Simulation summary

Task: estimate the r2SCAN result for Cd₃STe₂ [C2].
Answer: mean distance between the Cd site and its first-shell neighbors 2.735 Å